According to PBE0@PBE, InGa₂N₃ (Cm) has a calculated band gap of 2.26 eV.

According to GFN1-xTB (tight binding), In3GaN4 (Pm) has a volume per atom of 16.1 Å³ per atom.

At the HSE06@PBE level, the (112̄0) face of GaAl₃N₄ (P3m1) (d_slab = 6.3 Å) shows a valence band maximum below the vacuum level of 6.73 eV.

At the DFT (PBEsol) level, the (010) face of Ga₃As₂Sb (Cc) (d_slab = 3.6 Å) shows a mean nearest-neighbor separation of 2.457 Å, a separation of the film's two opposite outermost atomic planes of 2.316 Å and a minimum distance between any two atoms of 2.425 Å.

According to r2SCAN meta-GGA, the (100) surface of HfO2 (Pca21) (10.4 Å film) (remark: doubtful: the cells may differ in a second way, such as a distortion that only some of them made, so their differences needn't come from the stated change) has an electron affinity χ of 2.86 eV. Experiment gives HfO2 (phase not stated) an electron affinity of 2.7 eV.

According to SevenNet-0 (machine-learned potential), KRbHfCl₆ (F4̄3m) has a Debye temperature from elastic constants of 119.7 K.

At the MACE-MPA-0 (machine-learned potential) level, the (111) face of L12 NbRu₃ (Pm3̄m) (d_slab = 9.0 Å) shows a surface energy σ of 2.19 J m-2.

According to DFT (PBE), InAlO₃ (R3c) has an a of 5.194 Å and a c of 13.52 Å.

According to r2SCAN meta-GGA, the (010) surface of PdTeSe (P21/c) (6.4 Å film) (remark: doubtful: it includes the strain energy of another functional's geometry) has a surface energy σ of 0.36 J m-2.

At the DFT (PBEsol) level, Hf₄N₃ (I4/mmm) shows an a of 4.480 Å and a c of 9.020 Å.

According to GFN1-xTB (tight binding), Ge₇Si (P3m1) has a calculated HOMO-LUMO energy gap ΔEHL of 0.000 eV.

At the rev-vdW-DF2 level, a neutral Mo-on-Se antisite (next to 3 V) in MoVS₂Se₂ (P3m1) (simulation box of 24 atoms) shows an average outward displacement of the defect's nearest neighbors of 0.115 Å and a maximum host-atom displacement Δr_max of 0.396 Å.

According to DFT (PBE), the (110) face of MoNi₄ (I4/m) (d_slab = 12.2 Å) has a surface energy σ of 2.51 J m-2.

At the LDA+SOC level, a slab cut parallel to the (110) plane of titanium aluminide (~10 Å slab cut parallel to {100} of the cubic parent structure, with Ge occupying the outermost Al sites) shows a density of states within about 0.2 eV of the Fermi energy of 0.821 states/eV per atom.

At the MACE-MPA-0 (machine-learned potential) level, YSc₂N₃ (P3̄m1) shows a formation energy from the elements of -1.84 eV atom⁻¹.

At the DFT-LDA level, a neutral vacant N site (next to 2 Ti and 4 Zr) in ZrTiN₂ (P4/mmm) (simulation box of 32 atoms) shows a density of states within about 0.4 eV of the Fermi energy of 0.412 states/eV per atom.